First-principles data

Q: What does DFT-PBEsol give for GaMoO₄ (I4₁/a)?
A: The ΔEf is -1.88 eV per atom.

Q: What does DFT (r2SCAN) give for CuGa₂Sc₂ (C2/m)?
A: The shortest interatomic distance d_min is 2.389 Å.

Task: estimate the MACE-MPA-0 (machine-learned potential) result for Sc5Pd4Al (P4/mmm).
Answer: ΔEf -0.81 eV per atom

Task: estimate the DFT (LDA) result for the Bi(Sb) defect in AsGaInSb (P222₁) (1 in 8) (remark: doubtful: it includes the strain energy of another functional's geometry).
Answer: substitutional energy 0.37 eV

Q: What does r2SCAN+D3(BJ) give for the MgN₂Ti(101̄0) surface (R3̄m) (5.2 Å film)?
A: The surface energy γ is 3.40 J/m².

Q: What does PET-OMat-S (machine-learned potential) give for AsHf₄Ir (P4/mcc)?
A: The ΔEf is -0.72 eV per atom.

Task: estimate the DFT (r2SCAN) result for a thin film exposing the (112̄0) face of CdInSbSe (about 9 Å thick (on the ordered crystal's own axes), with Bi for the outermost Sb).
Answer: valence band maximum below the vacuum level 4.99 eV

Q: What does DFT (r2SCAN) give for the Ge₂Ni₇Si(100) surface (I4/mmm) (5.4 Å film)?
A: The vacuum work function is 4.62 eV.

Task: estimate the hybrid DFT (HSE06) result for Co3Pt4Ni (I4/mmm).
Answer: theoretical bandgap energy 0.00 eV

Q: What does DFT-PBEsol give for the V(As)× defect (site 1 of 2) in AsGa₃N₂ (P3m1) (36-atom cell)?
A: The near-Fermi-level density of states (DOS, window half-width ≈ 0.4 eV) is 0.095 states/eV per atom.

Task: estimate the DFT-PBEsol result for the Ni(Co) defect in CoCrLi₂O₄ (P2/m) (1 in 8) (remark: doubtful: the moment doesn't fit the electron count, so bands are partly filled on this k-mesh).
Answer: total spin moment per cell 1.36 μ_B and largest local magnetic moment (spin contribution) 2.307 μ_B

Q: What does PET-MAD-S 1.6 (machine-learned potential) give for InN₂Sc₃Zn₂ (Amm2)?
A: The volume is 16.0 Å³/atom.

Q: What does hybrid DFT (HSE06) give for a neutral Te vacancy in KAcSeTe (R3m) (28-atom cell)?
A: The theoretical largest Eg near the Fermi energy is 1.916 eV, the total spin moment per cell is 0.000 μ_B and the largest local magnetic moment (spin contribution) is 0.000 μ_B.

Q: What does DFT (r2SCAN) give for the Hg(In) defect (site 3 of 3) in Au₄In₅Sn₃ (I4̄2m) (20% Hg)?
A: The near-Fermi-level density of states (DOS, window half-width ≈ 0.4 eV) is 0.310 states/eV per atom.

Q: What does MACE-MPA-0 (machine-learned potential) give for the V(Co)× defect (site 1 of 5) in Co₁₀LaZr (Pmmm) (24-atom cell, from the pure elements)?
A: The formation energy is 1.57 eV.

Task: estimate the DFT (r2SCAN) result for B₂C₂La (P4/mbm).
Answer: near-Fermi-level density of states (DOS, window half-width ≈ 0.4 eV) 0.183 states/eV per atom